DFT results

Task: estimate the HSE06 at r2SCAN's lattice result for the (B_{Al}–V_{Al}) defect complex in wurtzite AlN in P6₃mc, no. 186 (charge state -2, C1 symmetry).
Answer: shortest B–N bond length at the defect 1.591 Å

Task: estimate the r2SCAN result for B on Ga's site next to Ca on Ga's site in wurtzite GaN in P63mc (charge 0, Cs symmetry).
Answer: shortest B–N bond length at the defect 1.442 Å and net spin magnetic moment 1 μB